Computed values

| Compound | Space group | Theory | Result |
|---|---|---|---|
| AgBa2Si | R3m | HSE | atomic volume 42 Å^3/atom |
| Sn3TiS5Se3 | P3m1 | PBEsol+DMFT | largest screened d-shell local moment in the paramagnetic phase 0.000 μ_B; largest instantaneous d-shell magnetic moment 1.425 μ_B |